Simulation summary

formula; symmetry; case; observed; method; remark; result
Cs2CaSiTe4; I-42m; -; -; r2SCAN+rVV10; -; E_form -1.06 eV atom⁻¹
I2NbSe2; C2/m; -; -; r2SCAN+rVV10; -; mean in-plane effective mass of holes m_h* 1.91 m₀
NbN; P-62m; -; NbN (δ, cubic, Fm-3m): band gap 0 eV (a metal, no gap); PBEsol; -; calculated bandgap 0.00 eV
Li-Zn compound Li3Zn; Fm-3m; -; -; r2SCAN; -; E_form -0.08 eV atom⁻¹
GaNaOSe; Pmc2_1; -; -; HSE06; -; calculated smallest direct gap 3.48 eV
αII-O5PV; -; -; -; r2SCAN; -; "D_calc 3.37 g/cc; formation energy ΔE_cp relative to the most competing phases -74 meV per atom; cohesive energy 5.61 eV atom⁻¹"
Cu2ZnSiS4; Pc; -; -; r2SCAN, of the electrons alone, at long wavelengths; -; "optical birefringence 0.054; optical refractive index 2.602"
F2O3Pb2Se; Cm; -; -; r2SCAN+rVV10; -; net magnetization 0.00 Bohr magnetons per atom
KNa2As; Pmmn; -; -; r2SCAN+rVV10; -; "D_calc 2.29 g/cc; formation energy ΔE_cp relative to the most competing phases 26 meV per atom; cohesive energy 2.07 eV atom⁻¹"
radium silver oxide (RaAgO2); P4/mmm; double counting: following, kelvin: 600; -; PBEsol+DMFT at 600 K; -; proportion of states on the magnetic ions at the poorer edge of the DMFT band gap, defined as 0 if the gap is absent or set by a broad band 0.0 %
barium lanthanum zinc oxide (BaLa2ZnO5); I4/mcm; -; -; PBEsol; without LO-TO splitting; highest Γ-point phonon frequency 618 cm-1
I4O3Tl4; Cm; -; -; r2SCAN; -; high-frequency dielectric constant 5.48